Computed values

1. BeO (P63mc), wurtzite structure, in shear on (0001) along [2-1-10], other stresses relaxed: r2SCAN meta-GGA d(Be–O) of the most stretched bond at shear strain γ = 17.5% 1.709 Å, d(Be–O) of the most stretched bond at shear strain γ = 21% 1.724 Å, d(Be–O) of the most stretched bond at shear strain γ = 24.5% 1.740 Å, d(Be–O) of the most stretched bond at shear strain γ = 28% 1.757 Å, d(Be–O) of the most stretched bond at shear strain γ = 31.5% 1.775 Å, d(Be–O) of the most stretched bond at shear strain γ = 35% 1.793 Å
2. h-BN (P63/mmc), C on B's site next to a vacancy of N, at the measured lattice, charge 0, atom: B with 2 N at 1.46 to 1.53 Å and 1 B at 1.99 Å, 1.3 Å from the defect: r2SCAN ΔSCF (remark: such values missed their lab check, which had only other elements) B 1s core-level shift relative to the perfect crystal -0.39 eV, initial-state component of the boron 1s XPS chemical shift, referenced to the defect-free host 0.44 eV, screening contribution to the B 1s binding-energy shift with respect to the pristine crystal -0.83 eV
3. Ca at the Σ5 (210)[001] symmetric tilt grain boundary in bcc Mo, one solute atom per 0.89 nm²: r2SCAN meta-GGA (remark: this method missed its lab check) min E_seg vs. substitutional solute in bulk Mo (E_seg < 0: segregation favored) -1.54 eV
4. Sn(NMe2)4 adsorbed on fluorinated bixbyite In2O3(111), with 3.4 bridging F per nm², coverage 0.56 × 10¹⁴ cm⁻², molecular state: rev-vdW-DF2//r2SCAN+rVV10 (remark: not checked against measurements; a bond of the surface opens) adsorption energy (negative if bound) -2.30 eV